W (tungsten) in Im$\bar{3}$m, suspended (100)-oriented film, 0.63 nm in thickness,, 4-layer slab at 300 K, current in the [001] direction by PBEsol + non-self-consistent spin-orbit coupling on rescaled r2SCAN geometries (remark: not checked against measurements; functionals differ widely on its moments) -> width-normalised Sharvin conductance G$_{Sh}$/W 7.76 G₀/nm, area-specific ballistic conductance G$_{bal}$/A 0.952 ×10¹⁵ S/m², bulk-normalized ballistic conductance per area 1.07, CRTA conductivity divided by the bulk value at identical τ 0.437
clean molybdenum (110) surface, bis(tert-butylimido)bis(dimethylamido)molybdenum adsorbed on a full inhibitor layer of aniline (bound by aniline → C6H6N* + ½ H2; 2.6 per nm²), 1.54 nm² supercell by transition-state theory on optB88-vdW//r2SCAN+rVV10 (remark: not checked against measurements; with estimated vibrations) -> Arrhenius activation energy E$_a$,des for desorption of the intact molecule, T = 250 °C 0.97 eV, log10 of the rate coefficient for molecular desorption in s⁻¹ at 150 °C 8.1, log10 of the rate coefficient for molecular desorption in s⁻¹ at 250 °C 10.3, log10 of the rate coefficient for molecular desorption in s⁻¹ at 350 °C 11.8
gas-phase reaction SeH(CF3) → SeH + CF3 by a collision-limit estimate on r2SCAN-D4//PBE0-D3(BJ) (remark: not checked against measurements) -> log10 of the upper limit to the high-pressure-limit rate constant (s⁻¹) at 200 °C -10.5, log10 of the upper limit to the high-pressure-limit rate constant (s⁻¹) at 300 °C -5.7, log10 of the upper limit to the high-pressure-limit rate constant (s⁻¹) at 400 °C -2.3
wurtzite AlN in P63mc, Zn on Al's site, net spin 2 μB at charge +1 and 1 μB at charge 0 by r²SCAN (remark: one charge would lose its carrier to a band; this method missed its lab check) -> charge-state transition level (+/0) referenced to the VBM -0.14 eV, charge-state transition level (+/0) under the CBM 5.05 eV
InGaZnO$_4$ (IGZO) in P2/m, (Al$_{Ga}$ + Si$_{Ga}$) complex, Ga and Zn ordered in rows, charge +1, C1 but nearly Cs symmetry, local vibrational mode: the 3rd highest of 6 by RPBE at r2SCAN's lattice (remark: its lab check passed, but had no case like this) -> ν$_{harm}$ 800 cm⁻¹
TeF$_2$⁻ formation by electron attachment to gas-phase TeOF$_2$ with loss of a neutral oxygen atom by CCSD(T)//ωB97X-D3(BJ) (remark: not checked against measurements) -> thermochemical threshold E$_{th}$(0 K) 2.28 eV
bare ($\bar{1}$11)-oriented monoclinic ZrO$_2$ surface, ordered monolayer of the sulfonic acid C18H38O3S (R-SO3H → RSO3* + H*, R = octadecyl, H* on a surface anion) by rev-vdW-DF2 (remark: this kind of calculation missed its lab check) -> surface coverage giving the lowest energy per molecule, out of 2.25 and 4.51 2.25 molecules/nm²
otherwise H-passivated Ge(110) surface, reaction Cl* + H* → HCl(g) (recombinative desorption) at two bonded surface atoms (Ge-Cl and Ge-H), 1.36 nm² surface cell by HSE06-D3(BJ)//r2SCAN+rVV10 (remark: r2SCAN+rVV10 missed its lab check on barriers) -> activation energy 2.04 eV, reverse barrier from the adsorbed products 0.23 eV, E$_a$,overall incl. desorption (largest energy increase from any state to a later one) 2.13 eV
amorphous ternary oxide containing indium and zinc in a mole ratio of 1 to 1, In atom (bonded to 5 O at 2.13 to 2.22 Å), quenched, defect-free, sample ID 4 by HSE06 on r2SCAN geometries (remark: such values missed their lab check, which had only other elements; a learned potential made the glass) -> ¹¹⁵In NMR quadrupolar coupling parameter C_Q 258 MHz
amorphous Si$_3$N$_4$ with surface densities of 4.3 NH$_2$ and 4.3 NH per nm², bis(cyclopentadienyl)dihydridomolybdenum adsorbed on a full inhibitor layer of acetylacetone (enol) (bound by Hacac + NH2* → C5H7O2* + NH3; 3.4 per nm²), less one molecule per cell,, A = 1.16 nm², P = 10 Pa by transition-state theory on HSE06-D3(BJ)//r2SCAN+rVV10 (remark: not checked against measurements; one patch of a glass that a learned potential made; the slab has a lower form; with estimated vibrations) -> log10 θ$_{mol}$,eq (fractional, non-reactive) at 250 °C -6.5
SrO termination of the clean tetragonal SrTiO$_3$(001) surface, etch step *OH + *OH → *O + H2O(g) (H2O forming from OH and a neighbouring OH; once the site has reacted with 2 HBr), 1.21 nm² surface cell by ωB97M-V//r2SCAN+rVV10 (remark: not checked against measurements; the initial surface may have a lower form; the product is barely a minimum) -> reaction energy excluding product desorption 0.42 eV
wurtzite Al$_{0.75}$Sc$_{0.25}$N doped with Hf (6.25% of cation sites), charge-compensated by cation vacancies (2.08% of cation sites), film orientation (0001), 0% biaxial strain, single quasi-random Al$_{32}$Sc$_{12}$Hf$_3$N$_{48}$ supercell, mono-domain by DFT-LDA (remark: the same calculation in r2SCAN+rVV10 missed its lab check) -> effective piezoelectric coefficient d$_{33}$,f of a clamped film along the film normal 15.19 pm/V